near-interface interstitial H atom in the Al2SiO5-on-GaN(0001) stack, depth 3.3 Å in amorphous Al2SiO5 from interface 2 (N-polar (000-1) GaN/a-Al2SiO5), q = +1: bonded to 1 O, q = -1: bonded to 2 Al; HSE06 hybrid DFT (remark: one site in one model; one charge is only metastable; this method missed its lab check); (+1/0) charge transition level above the VBM of GaN: 5.10 eV; (+1/0) charge transition level below the CBM of GaN: -1.89 eV; +1/0 trap level above the valence band edge of amorphous Al2SiO5: 6.00 eV; E_c − E(+1/0), amorphous Al2SiO5: -0.29 eV
surface step SiHCl3* → SiHCl2* + Cl* on the Ni termination of δ-Ni2Si(100) (cell axes b < a < c) covered beforehand with 2.9 PF3 per nm², lateral cell area: 1.05 nm²; r²SCAN+rVV10//rev-vdW-DF2 (remark: the same calculation in rev-vdW-DF2 missed its lab check on clean surfaces' barriers; the layer rearranges into a higher form than its reference, and a lower one may exist; an adsorbed state may be short-lived; it may split as it lands); reaction barrier measured from the adsorbed reactant: 0.59 eV
near-interface N-Si2 dangling bond in the Si3N4/Si(001) system, 0.0 Å into the Si from interface 2, total charge -1, reaction: N-H + H in a bond of the channel → bare N + H2; HISS (remark: one path at one site in one model; the bonds that change differ from those named; the end is hardly a minimum; not checked against measurements); E_a,rev: 0.07 eV; energy of reaction (final minus initial state): 1.28 eV
elementary step CH3CH2I* → CH2CH2I* + H* on I-covered Ru(0001) with 4.9 preadsorbed I atoms per nm², lateral cell area: 1.02 nm²; harmonic transition-state theory on RPBE//rev-vdW-DF2 (remark: an adsorbed state may be short-lived); log10 of the reverse rate constant in s⁻¹ at 300 °C, per site at unit coverages: 8.5
hydroxylated α-Al2O3(0001) with 15.3 bridging OH/nm², reaction O-AlMeCl* + O3 → O-AlCl(CH2-OOOH)* (oxidant's insertion; following O-H* + AlMe2Cl → O-AlMeCl* + CH4; the grafted Al is bonded to one O and two OH of the surface), lateral cell area of 1.37 nm²; rev-vdW-DF2//r²SCAN+rVV10 (remark: not checked against measurements; a barrierless path may exist; one determinant describes ozone poorly); activation energy from the adsorbed state: 0.55 eV; apparent barrier referenced to separated reactants: 0.07 eV; E_a,rev: 2.16 eV; overall activation energy, largest rise from any state to a later one: 0.55 eV
Langmuir–Hinshelwood step TaF5* + H* → TaF4* + HF* on H-precovered (13.8 H per nm²), Si-terminated TaSi2(10-12), lateral cell area: 1.53 nm²; harmonic transition-state theory on r²SCAN+rVV10//rev-vdW-DF2 (remark: the same calculation in rev-vdW-DF2 missed its lab check on clean surfaces' barriers; the surface itself rearranges; the barrier may be too high, as the path starts above the reactants' lowest state; the layer rearranges into a higher form than its reference, and a lower one may exist; the barrier may be too low, as DFT didn't follow the whole path; DFT didn't follow the whole path; may be too fast, as any rise to the separated fragments isn't counted); log10 of the forward rate constant in site⁻¹ s⁻¹ at 200 °C and unit coverages: -11.2; log10 of the forward rate constant in site⁻¹ s⁻¹ at 300 °C and unit coverages: -7.0; log10 of the forward rate constant in site⁻¹ s⁻¹ at 400 °C and unit coverages: -4.0
the reactant complex of the gas-phase abstraction Co(tmeda)Cl2 + CH3 → Co(CH3N(CH2)CH2CH2N(CH3)CH3)Cl2 + CH4, triplet; tmeda: tetramethylethylenediamine; PBE0-D3(BJ)//ωB97X-D3(BJ) (remark: not checked against measurements; spin-contaminated); H(298 K) − ΣH(free reactants, 298 K): -43.7 kJ mol⁻¹
molecule of O2 occupying an interstice in an amorphous oxide of In and Zn in the atomic ratio 1:3, at a site beside a void where it rests at charge 0 as a triplet O2 molecule, with O bonded to Zn at 2.45 Å, In at 2.46 Å, and O bonded to Zn at 2.34 Å; r2SCAN meta-GGA (remark: a learned potential made the glass; not checked against measurements, and a related check on crystals missed; one site in one model; in a larger cell the conduction band may take its electrons); double acceptor level (−1/−2) below E_c: 0.08 eV
w-AlN, gallium–carbon complex (Ga_Al–C_N), net charge +1, spin quantum number 1, approx. C1 local symmetry; DD-PBE0 on HSE06 geometries; total spin population on the Al atoms: 0.18 electrons; total spin population on the C atoms: 1.22 electrons; total spin population on the Ga atoms: 0.02 electrons; total spin population on the N atoms: 0.58 electrons
bare Rh(111) slab, C atom (bonded to 3 C, and to Rh of the surface) of intact adsorbed Ru(EtCp)2, surface coverage 1.01 nm⁻²; RPBE ΔSCF on r²SCAN+rVV10 geometries (remark: its lab check passed, but had no case like this; partly dissociated, with a bond stretched by over 18%); C 1s core-level binding energy (CLBE, Fermi-level reference, aligned to one measured peak): 284.35 eV
vacancy on the Si site near the interface of SiO2 and relaxed Si0.25Ge0.75 (001), 1.0 Å into the Si0.25Ge0.75 from interface 1, at a site bonded to 1 Ge + 1 O + 2 Si; HSE06 hybrid DFT (remark: one site in one model; the defect moves or rebonds away from this site; its rebonding leaves an atom further out short of a bond; this method missed its lab check); 73Ge isotropic hyperfine interaction at the main spin-bearing atom, charge state -3: -378.3 MHz
PbSnO3 crystallized in a perovskite lattice, R3c, stress-free, axes a_pc ≤ b_pc ≤ c_pc; DFT (PBEsol) (remark: the same calculation in r2SCAN+rVV10 missed its lab check; the cell is polar, so this may be a frozen ferroelectric's response); soft-mode share of the b-axis lattice permittivity: 0.26; c-axis soft-mode contribution normalized to the c-axis ionic dielectric constant: 0.26
the transition state of the gas-phase ligand exchange Ru(Me-amd)2(CO)2 + SiH(CH3)3 → RuH(Me-amd)(CO)2 + Si(CH3)3(N(C(CH3)(NCH3))(CH3)), singlet path; Me-amd: N,N'-dimethylacetamidinate; ωB97X-D3(BJ); imaginary frequency magnitude: 41 cm-1; r_Ru–Si (extra reactant–reactant bond): 2.67 angstrom; order of the additional ruthenium-silicon bond between the two reacting species from Mayer analysis: 0.32; total Hirshfeld charge of the reactant 1 fragment: 0.05 e
bare Pd(111) slab, surface Pd atom (bonded to 9 Pd, and to F of the adsorbate; level with the adsorbate-free surface's top heavy atom; one of 3 alike) beside the adsorbed product of the step WF6 → WF5* + F*, surface coverage 0.95 nm⁻²; RPBE ΔSCF on r²SCAN+rVV10 geometries (remark: its lab check passed, but had no case like this; the product may have lower forms); Pd 3d5/2 core-level binding energy (CLBE, Fermi-level reference, aligned to one measured peak): 334.79 eV; ΔE_B(Pd 3d5/2) relative to the substrate line: -0.29 eV
BN in F-43m, #216, magnesium–carbon complex (Mg_B–C_N), ground-state configuration in each charge state; r2SCAN meta-GGA (remark: one charge would lose its carrier to a band; not checked against measurements); donor level (+1/0) above E_v: -0.39 eV; rate of change with pressure of E_T − E_V for the (+1/0) level: -5 meV/GPa; d(E_C − E_T)/dp, +1/0 level: 8 meV/GPa
a (111) superlattice of perovskite BaTiO3 and CaTiO3, 1 and 1 cation planes in turn, stress-free, space group R3, pseudocubic axes a ≤ b ≤ c; PBEsol on r²SCAN+rVV10 geometries (remark: not checked against measurements); mean Ba Born charge Z* parallel to a: 2.73 e; average Ba Born charge Z* parallel to b: 2.73 e; avg. Ba Born effective charge (BEC, cc component): 2.73 e; mean Ca Born charge Z* parallel to a: 2.57 e; average Ca Born charge Z* parallel to b: 2.57 e; avg. Ca Born effective charge (BEC, cc component): 2.57 e
(0001) face of beta-Si3N4 bearing 6.0 NH2 and 6.0 NH species per square nanometre, surface N atom (bonded to Si, and to Ta of the adsorbate; accepting an H bond from N; level with the adsorbate-free surface's top heavy atom) beside the adsorbed product of the step N-H* + TaCl5 → N-TaCl4* + HCl, surface coverage 0.67 nm⁻²; r²SCAN on r²SCAN+rVV10 geometries (remark: the product may have lower forms); ground-state Bader charge of N: -1.62 e; QTAIM charge of N in the presence of the core hole, including the hole's charge: -1.33 e
transition state for diffusion of O into the Si/Ti-terminated C54-TiSi2(131) surface, axes a < b < c, 1.4 O atoms/nm², between its most stable site on the surface and that up to 2.15 Å deep; rev-vdW-DF2; vibrational wavenumber of O in the frozen host (lower of two modes normal to the path): 335 cm-1; O vibrational frequency (higher of two transverse modes, frozen lattice): 526 cm-1
cubic AsGa, vacancy–selenium complex (V_Ga–Se_As), charge -1, spin 1/2, about Cs symmetry, nucleus: Se with 3 Ga at 2.48 Å, part of the defect, 3.8 Å from the atom with the most spin; r²SCAN on HSE06 geometries (remark: probably depends on the cell's size; the isotropic part lacks core polarization; in a test radical the isotropic part was over 25% off the all-electron value); Fermi contact hyperfine parameter a of ⁷⁷Se: -0.43 MHz; ⁷⁷Se anisotropic HFCC A_dip (A∥ = A_iso + 2A_dip): 2.74 MHz
a-InGaZnO (In:Ga:Zn = 3:1:2), Zn atom (neighbours O at 2.02, 2.05, 2.06 and 2.06 Å; H at 1.74 Å; nearest metal In at 2.99 Å; 1.74 Å from the defect) at interstitial H (charge -1; as H on metal; nearest metals Zn at 1.7 Å, In at 1.8 Å, In at 2.8 Å, In at 2.8 Å and Ga at 3.4 Å); HSE06 on r²SCAN geometries (remark: such values missed their lab check; a learned potential made the glass; usually not the lowest form at this charge); C_Q (e²qQ/h) of ⁶⁷Zn: 13.5 MHz; quadrupole asymmetry parameter η: 0.79
CHCHNH adsorbed on Al-terminated NiAl(100); rev-vdW-DF2 (remark: this method missed its lab check); formation energy taking CH4(g), NH3(g) and H2(g) as reference states: 0.64 eV
product complex of the gas-phase abstraction Rh(MeCp)(chd) + O → Rh(cyclo[CH2CHCHCHCHCH])(MeCp) + OH, triplet; chd: 1,3-cyclohexadiene; ωB97M-V//ωB97X-D3(BJ) (remark: not checked against measurements); H(298 K) − ΣH(free reactants, 298 K): -255.6 kJ mol⁻¹
Si22C22O33H66 supercell representing low-k OSG (SiCOH) with one terminal methyl per Si, reaction Si-CH3 + CH3OH → Si-OCH3 + CH4 of one molecule with one Si-CH3 bond, transition state of attack on Si bonded to 3 O and 1 C, at one 1.84 Å bond chosen for a low-energy TS, the leaving C linked to 3 H and 1 Si with angles of 111°, 111° and 112° to that bond; r²SCAN+rVV10 (remark: the glass is a bond-switching model); imaginary vibrational frequency with the remaining glass atoms frozen: 887 cm-1; distance between the attacked Si and the leaving C: 2.13 angstrom; distance between the attacked Si and the O of the molecule: 1.88 angstrom; O(molecule)–H(transferred) distance: 1.31 angstrom; C(leaving)–H(transferred) distance: 1.29 angstrom
amorphous Ga-Zn mixed oxide with a molar Ga-to-Zn ratio of 1:1, Ga atom (neighbours O at 1.89, 1.96, 2.10, 2.17 and 2.27 Å; H at 1.63 Å; nearest metal Ga at 2.97 Å; 1.63 Å from the defect) at interstitial H (charge -1; as H on metal; nearest metals Ga at 1.6 Å, Zn at 2.2 Å, Ga at 2.5 Å, Zn at 2.9 Å and Zn at 3.0 Å); r2SCAN meta-GGA (remark: not checked against measurements; a learned potential made the glass; usually not the lowest form at this charge; without the cell's charged background, about 0.2 eV higher per unit of positive charge; with the core hole its sign may differ); Ga 1s binding energy shift in the initial-state approximation, relative to the Ga mean in the pristine film: -0.03 eV; Ga 1s BE shift (initial state only, same atom, defective minus pristine): -0.44 eV
HfN in Fm-3m, #225, niobium interstitial defect (Nb_i); PBEsol on r²SCAN geometries (remark: not checked against measurements); heat of solution of Nb from bulk niobium: 11.31 eV
a-InGaZnO (In:Ga:Zn = 4:1:1), 12 Zn atoms, quenched sample no. 7, free of defects; r2SCAN meta-GGA (remark: such values missed their lab check; a learned potential made the glass); absolute zinc-67 quadrupolar coupling C_Q averaged over all zinc atoms: 21.9 MHz; site-averaged magnitude of the ⁶⁷Zn NMR quadrupolar coupling C_Q (8 sites with 4 O in the first coordination shell): 21.4 MHz; site-averaged magnitude of the ⁶⁷Zn NMR quadrupolar coupling C_Q (3 sites with 5 O in the first coordination shell): 15.2 MHz
GaN(10-10) slab with a single H adsorbed on every top-layer N and a single NH2 on every top-layer Ga, band of the free N-H stretch of hydrogen-bonded NH2 bonded to Ga (one mode per cell) at the reacting site after the step N-H* + HfCl4 → N-HfCl3* + HCl, A_cell = 1.0 nm²; DFT (PBEsol) (remark: the product may have lower forms); average bond length for the stretching mode: 1.025 angstrom
parallel bilayer of MoSi2N4 in AbBcBbA AbBcBbA stacking, out-of-plane pressure of 4 GPa, stacking labeled bottom to top, anions in uppercase; HSE06-D3(BJ) on r²SCAN+rVV10 geometries (remark: not checked against measurements; sensitive to the layer spacing, which this method didn't relax); energy (enthalpy) relative to AbBcBbA BcCaCcB stacking: 167.46 meV per unit cell
zincite (OZn), iridium on the zinc site (Ir_Zn), spin magnetic moments of 1 and 2 μB in charge states +2 and +1, respectively; DD-r²SCAN; double donor level (+2/+1) above E_v: 1.80 eV; double donor level (+2/+1) below E_c: 1.55 eV
antipolar orthorhombic (Pbca) HfO2 with La on 6.25% of the cation sites and compensating vacancies on 1.56% of the O sites, clamped to the polar phase's (001) plane at 0% biaxial strain, in its own lowest orientation, one quasi-random Hf30La2O63 cell; r2SCAN meta-GGA (remark: not checked against measurements); shortest axis of the pseudocubic unit cell: 5.057 angstrom; pseudocubic lattice parameter b_pc, with a_pc ≤ b_pc ≤ c_pc: 5.095 angstrom; length of the longest pseudocubic cell edge: 5.281 angstrom
(2×1)-reconstructed Ge(100) surface with each dimer atom capped by a single Br, etch step (*Ge)GeBr3 + HBr(g) → *GeH + GeBr4(g) (HBr breaking the last Ge-Ge back bond; once the site has reacted with 2 HBr), 1.28 nm² slab model; r²SCAN+rVV10 (remark: includes the strain of a crowded layer; the saddle covers only a later part of the step); Δμ_⊥ per cell (initial surface → TS, outward positive): 0.15 e Å; Hirshfeld partial charge on the reacting bromine in the transition state: -0.16 e; Hirshfeld partial charge on the reacting hydrogen in the transition state: -0.02 e
hafnon (HfO4Si), lanthanum–boron complex (La_Hf–B_Si), charge 0, atom: B with 4 O at 1.38 to 1.58 Å, part of the defect; r²SCAN ΔSCF (remark: such values missed their lab check, which had only other elements); B 1s core-level shift with respect to B_Si in the -1 charge state: 1.13 eV; B 1s initial-state CLS vs. B_Si (q = -1): 0.94 eV; core-hole screening contribution to the B 1s binding-energy shift with respect to substitutional B_Si with charge -1: 0.19 eV